DFT results

When HfAl in Cmcm (stoichiometric composition) is calculated with PBEsol + transition-state theory with r2SCAN vibrations (remark: the same calculation in r2SCAN missed its lab check on diffusion in compounds; a lower path may exist), the local Arrhenius slope −kB ∂ln D/∂(1/T) at 300 °C for net-transport, non-tracer D of whole formula units along b is 4.83 eV, the lg(D∥b/(cm²/s)) for net, non-tracer transport of complete formula units, T = 100 °C is -64.9, the lg(D∥b/(cm²/s)) for net, non-tracer transport of complete formula units, T = 300 °C is -42.1 and the lg(D∥b/(cm²/s)) for net, non-tracer transport of complete formula units, T = 400 °C is -35.8.

When the product-complex minimum on the gas-phase potential energy surface for the protolysis Rh(CH2CHCH2)(CO)2 + HCOOH → Rh(HCOO)(CO)2 + CH3CHCH2 (spin multiplicity 1) is calculated with PW6B95-D3(BJ)//ωB97X-D3(BJ) (remark: not checked against measurements), the enthalpy at 298 K with respect to the infinitely separated reactants is -43.9 kJ/mol.

When CN adsorbed on CsCl-type RuSi(110) with Ru/Si termination is calculated with rev-vdW-DF2 (remark: this method missed its lab check), the formation energy relative to CH4(g), NH3(g) and H2(g) is 2.62 eV.

When the Mg_Ga defect in corundum-type Ga2O3 (net charge -1 per defect, number density 1 x 10^20/cm^3, scattering by free charge carriers excluded) is calculated with PBEsol (partly with r2SCAN force constants) + T-matrix and Boltzmann transport (remark: the same calculation in r2SCAN missed its lab check on dopants that give free carriers; the defect's scattering is probably a little low), the average inverse phonon lifetime due to defects at 1.5 THz is 0.13 ns⁻¹, the average inverse phonon lifetime due to defects at 2 THz is 0.39 ns⁻¹, the average inverse phonon lifetime due to defects at 3 THz is 2.7 ns⁻¹, the average inverse phonon lifetime due to defects at 4 THz is 19 ns⁻¹, the average inverse phonon lifetime due to defects at 6 THz is 55 ns⁻¹ and the average inverse phonon lifetime due to defects at 8 THz is 61 ns⁻¹.

When the reaction O-[C5H13O2Si]* + RuCp2 → O-Ru(C5H5)* + [C5H13O2Si]C5H5 (RuCp2 = bis(cyclopentadienyl)ruthenium) at a full inhibitor layer of trimethoxy(propyl)silane (bound by Si(nPr)(OMe)3 + H* → SiC5H13O2* + CH4O; 2.8 per nm²), less one molecule per cell, on amorphous SiO2 surface bearing 4.1 OH groups per nm² (1.45 nm² surface unit cell) is calculated with rev-vdW-DF2//r2SCAN+rVV10 (remark: not checked against measurements; one patch of a glass that a learned potential made; the separated products may be too high; the slab has a lower form), the ΔE_rxn (separated reactants → separated products) is 3.36 eV.

When the mean line of the regular Si atoms inside the amorphous SiO2 on the channel's upper face in a stack of Al-doped HfO2/SiO2 dielectric stack on the (001) surface of silicon is calculated with PBEsol ΔSCF on HSE06 geometries (remark: one small model of the interface; includes this model's interface dipole), the Si 2p CEBE (zero at EV of Si, scale calibrated to one measured line) is 102.82 eV.

We ran RPBE on rescaled rev-vdW-DF2 geometries on substitutional Si at a site 4.6 Å below the Ru(10-10) surface (remark: the same calculation in rev-vdW-DF2 missed its lab check on pure metals) and found that its substitution energy of Si for Ru relative to bulk Si and bulk Ru is -0.36 eV.

When the gas-phase dissociative ionization e⁻ + AsH2(CF3) → AsH2 + CF3⁺ + 2 e⁻ is calculated with B2GP-PLYP-D3(BJ)//ωB97X-D3(BJ) (remark: not checked against measurements), the Eth (thermochemical, 0 K) is 11.70 eV.

We ran HSE06 at r2SCAN's lattice on Cd on Ga's site next to interstitial H in wurtzite GaN in P63mc (charge 0, Cs symmetry, local vibrational mode: the 3rd highest of 4, a bend or wag of H across its bond to N) and found that its wave number within the harmonic approximation is 985 1/cm.

When H2 adsorbed on amorphous Si3N4 with 4.3 NH2 and 4.3 NH per nm², carrying the product of N-H* + RuCp2 → N-Ru(C5H5)* + CpH (1.16 nm² surface unit cell) is calculated with optB88-vdW//r2SCAN+rVV10 (remark: not checked against measurements; one patch of a glass that a learned potential made; the reference surface relaxed to a lower form; the slab has a lower form), the molecular ΔE_ads (negative for binding) is -0.11 eV.

When W in place of one Si atom 5.4 Å below the Si-terminated C49-TiSi2(021) surface (axes a < c < b) is calculated with rev-vdW-DF2 (remark: this method missed its lab check on pure metals; the real surface would probably be partly covered by its own adatoms), the substitution energy of W for Si relative to bulk W and bulk Si is 1.93 eV.

We ran DD-PBE0 on r2SCAN geometries on interstitial Mg in Si-rich a-SiN:H (13 at.% H) (net charge +1, Fermi energy at midgap, cell average over ground-state sites) (remark: not checked against measurements; the glass is a bond-switching model; charge or spin leaves the guest in some cells; the glass settled further in some cells; the guest binds to a flaw of the glass in some cells) and found that its insertion energy relative to an isolated Mg atom is -0.34 eV.

When W3CoB3 in Cmcm (r2SCAN structure, axes a < b < c) is calculated with DFT-PBEsol, the Fermi velocity averaged over the Fermi surface is 3.46 ×10⁵ m/s.

When the surface reaction AlF(ads) → Al(ads) + F(ads) on Al/Rh-terminated RhAl(110) is calculated with harmonic transition-state theory on optB88-vdW//rev-vdW-DF2 (remark: the same calculation in rev-vdW-DF2 missed its lab check on barriers), the log10 of the rate constant of the forward reaction in s⁻¹ at 200 °C is -3.3, the log10 of the rate constant of the forward reaction in s⁻¹ at 300 °C is -0.5, the log10 of the rate constant of the forward reaction in s⁻¹ at 400 °C is 1.4, the lg(k_rev/s⁻¹) at 300 °C, site-normalised, unit coverages is 11.1 and the log10 of the reaction probability per incident gas molecule at 300 °C is 0.0.

We ran scalar-relativistic ωB97M-V on a free pair of neutral lutetium and platinum atoms (classical trajectories on the repulsive branch of the lowest potential curve found, at the stated c.m. energy) (remark: not checked against measurements) and found that its σMT(E = 100 eV) is 5.14 Å², its σMT(E = 300 eV) is 3.50 Å², its σMT(E = 1000 eV) is 2.14 Å² and its σMT(E = 3000 eV) is 1.27 Å².

We ran DLPNO-CCSD(T)/CBS//B3LYP-D4 plus ωB97M-V/SMD solvation on the reaction H2O + Si(OH)(GeH3)(SiH3)2 → Si(OH)2(SiH3)2 + GeH4 in aqueous solution (1 M in pure H2O, no dissociation, no explicit solvent waters) (remark: checked against only a few measurements) and found that its ΔG at 25 °C is -77.4 kJ/mol.